Calculated properties

As2BaO6 (P-31m), temperature: 300
functional: Boltzmann equation in the hybrid HSE06
average lattice thermal conductivity at 300 K from the Boltzmann transport equation (HSE06): 11.65 W/mK
smallest principal value of the lattice thermal conductivity tensor at 300 K (HSE06): 5.15 W/mK
maximum-to-minimum directional phonon thermal conductivity ratio at 300 K from HSE06: 2.9
mean phonon Γ/ω (HSE06, 300 K): 1.0 %
proportion of lattice thermal conductivity due to interband phonon tunnelling at 300 K (Boltzmann transport, HSE06): 2.07 %